Computed values

According to r²SCAN+rVV10, Ag2HgCl4 (I-4) has a calculated band gap of 1.05 eV.

According to r2SCAN meta-GGA, BaCuCrSe3 (P21/m) has a mean Bader basin volume (Ba) of 26.6 Å³, a mean Bader basin volume (Cu) of 13.1 Å³, a mean Bader basin volume (Cr) of 11.2 Å³ and a mean Bader basin volume (Se) of 29.7 Å³.

According to r2SCAN meta-GGA, Mn5Si2 (P41212) has a nearest neighbours (Mn–Mn) of 2.28 Å and a nearest neighbours (Mn–Si) of 2.35 Å.

According to r2SCAN meta-GGA, Li2MnUSe4 (P2/m) has a formation energy of -1.36 eV per atom.

According to r²SCAN+rVV10, C7H16B9N (Cc) has an energy above hull of 208 meV/atom, a cohesive energy of 4.70 eV/atom and a density of 1.24 g/cm³.

At the r2SCAN meta-GGA level, CuTi(PO4)2 (P21/m) shows an elastic constant (C46) of 15.4 GPa.

According to r²SCAN+U, RbMnNpO6 (P312) has a Curie temperature of 1.9 K, a mean field temperature of 3.1 K, a Curie Weiss temperature of 3.1 K, a magnon bandwidth of 0.81 meV, a spin wave stiffness of 1.4 meV Å² and an exchange stiffness of 0.01 pJ/m.

According to HSE06 hybrid DFT, Eu(NO3)(OH)2 (P21) has a calculated band gap of 3.56 eV.

At the r²SCAN+rVV10 level, K2MnZr2S6 (C2/m) shows a hole mass (along b) of 3.1 m_e and a hole mass (along a) of 5.4 m_e.

According to r2SCAN meta-GGA, Y3Ru2Al9 (Immm) has a shear modulus of 72.6 GPa, a Young's modulus of 177 GPa, a Poisson ratio of 0.22, a density of 4.63 g/cm³, a hydrostatic bulk modulus of 104 GPa and a universal anisotropy index of 0.15.

According to r²SCAN+rVV10 shifted to the HSE06 gap, TlAcI (R-3m) has a refractive index at long wavelengths of 3.52, an electronic permittivity of 12.4, a refractive index at 589 nm of 3.45, a birefringence at long wavelengths of 0.477, a birefringence at 589 nm of 0.243 and an onset of direct absorption at 1 per μm of 1.14 eV.

According to r2SCAN meta-GGA, BaRh2B2 (Fddd) has a mean Bader charge (Ba) of 1.29 e, a mean Bader charge (Rh) of -0.49 e and a mean Bader charge (B) of -0.15 e.

According to r2SCAN meta-GGA, MgZnGa14 (Cmmm) has a permittivity at 633 nm (ε1) of -59 and a permittivity at 633 nm (ε2) of 19.

At the r²SCAN+rVV10 level, Hg2AlSbCl4 (Pbcn) shows an energy above hull of 0.0 meV/atom, a cohesive energy of 2.81 eV/atom, a density of 4.97 g/cm³ and a formation energy with spin-orbit coupling of -1.154 eV/atom.

At the r²SCAN+rVV10 level, HfZrBi4 (P2/m) shows a colour CIELAB (L*) of 80, a colour CIELAB (a*) of 1, a colour CIELAB (b*) of 2 and a colour CIELAB (C*) of 3.

At the r2SCAN meta-GGA level, Ag5Au4Sn (P-1) shows a resistivity times mean free path along worst axis of 15.1 ×10⁻¹⁶ Ω m².